Calculated properties

crystal & space group & system & functional & remark & isotropic component of the ¹⁷⁷Hf hyperfine tensor [MHz] & ¹⁷⁷Hf anisotropic hyperfine parameter b (A∥ = a + 2b) [MHz] \\
\hline
monoclinic HfO$_{2}$ & P2$_{1}$/c & Lu$_{\mathrm{Hf}}$–Sn$_{\mathrm{Hf}}$ center, charge +1, spin 1, about C1 symmetry, nucleus: Hf with 7 O at 2.01 to 2.34 Å, 3.77 Å from the atom with the most spin & HSE06 & the isotropic part lacks core polarization & -13.0 & 0.55 \\